Simulation summary

HSE06 predicts that tetragonal Bi<sub>2</sub>Pd (remark: without LO-TO splitting) has a top zone-centre optical mode of 102 cm⁻¹.

vdW-DF3-opt1 gives rocksaline MgMoN<sub>2</sub> (+1.5% (10-10) biaxial strain) (remark: without LO-TO splitting) a top zone-centre optical mode of 754 cm⁻¹.